DFT results

amorphous gallium-zinc oxide (5:1 Ga:Zn), O atom (neighbours Ga at 1.89 Å (which has 3 O), Ga at 1.98 Å (5 O), Ga at 2.06 Å (5 O); 3.02 Å from the defect) at an O vacancy (charge 0; the missing O was bonded to 3 Ga and 1 Zn; nearest metals Ga at 1.4 Å, Ga at 1.8 Å, Zn at 2.6 Å, Ga at 2.8 Å and Ga at 3.5 Å) by HSE06 ΔSCF on r²SCAN geometries (remark: not checked against measurements; a learned potential made the glass; includes a lasting rearrangement of the glass) → ΔE_B(O 1s) with respect to the pristine-film O average -1.24 eV
baddeleyite (ZrO2), Ti–O complex (Ti(Zr)–O(i)), charge -1, spin 1/2, about C1 symmetry, nucleus: Zr with 7 O at 2.06 to 2.28 Å, 3.2 Å from the atom with the most spin by hybrid DFT (HSE06) (remark: this charge is never the stable one; the sign means little, as η is near 1) → ⁹¹Zr nuclear quadrupole coupling constant (NQCC) -20.0 MHz, EFG asymmetry parameter η 0.95
As dangling bond with one As, one Ga and one In back-bond, its As atom replaced by O, near the interface of Al2O3 on As-terminated In0.5Ga0.5As(001), 1.3 Å from interface 2 on the In0.5Ga0.5As side, bottom As-terminated In0.5Ga0.5As(001) surface in contact with Al2O3 by TASK (remark: one site in one model; one charge is only metastable; the defect moves or rebonds away from this site; the same calculation in HSE06 missed its lab check) → thermodynamic charge transition level ε(+2/0) referenced to the In0.5Ga0.5As valence band maximum -1.03 eV, thermodynamic charge transition level ε(0/-1) referenced to the In0.5Ga0.5As valence band maximum -0.24 eV
HfO2 on SiO2 (both amorphous), O atom (bonded to 3 Hf at 2.03 to 2.11 Å; 2.5 Å from the defect's centre; 3.4 Å into the amorphous HfO2 from the interface) at interstitial O (charge -2; 2.8 Å into the amorphous HfO2 from the interface) in a stack by PBEsol ΔSCF on HSE06 geometries (remark: atoms' shifts narrowly missed their lab check; one small model of the interface; includes a wider rearrangement of the stack; atoms move off their sites) → ΔBE (O 1s, same atom, with defect minus without) -0.10 eV, initial-state O 1s binding energy shift relative to the same atom in the defect-free structure -0.34 eV, O 1s chemical shift due to final-state effects, relative to the same atom in the defect-free system 0.24 eV
Zn0.67Mg0.33O, layered hexagonal, buckling suppressed by constraint, Ga dopant on 8.33% and compensating V_cation on 4.17% of cation sites, fully relaxed Zn26Mg16Ga4O48 supercell, one special quasi-random structure by r²SCAN+rVV10 → ECN(Zn) 4.6, average length of bonds to Zn 2.031 Å, ECN(Mg) 4.6, average length of bonds to Mg 2.017 Å, ECN(Ga) 4.4, average length of bonds to Ga 1.914 Å
Ga1 Sb1, Al at an interstitial site (Al(i)), net charge +1 e by DFT-PBEsol (remark: from a small supercell, whose images affect the defect strongly) → radial distance R of the 4 nearest Ga atoms from Al 2.80 Å, radial distance R of the 6 nearest Sb atoms from Al 3.08 Å
α-cristobalite SiO2(101) with 4.9 single silanols per nm², etch step (*NH)Si(CH3)3 + HF(g) → *NH2 + SiF(CH3)3(g) (HF breaking the last Si-N back bond), 1.63 nm² cell by rev-vdW-DF2//r²SCAN+rVV10 (remark: not checked against measurements; a proton is already shared or passed in the adsorbed state) → ΔE_ads prior to reaction (< 0 when bound) -0.83 eV
an O vacancy near the interface of SiO2 on the polar faces of 4H-SiC (model 3), 1.9 Å into the amorphous SiO2 from interface 1, the Si face, (0001), of 4H-SiC against SiO2, total charge 0, reaction: Si-Si + H2 → Si-H + H-Si by r²SCAN + transition-state theory with a kT/h prefactor (remark: one path at one site in one model; not checked against measurements) → decadic logarithm of the ZPVE-corrected rate constant of the reverse reaction in s⁻¹ at 125 °C -18.5, decadic logarithm of the ZPVE-corrected rate constant of the reverse reaction in s⁻¹ at 400 °C -5.4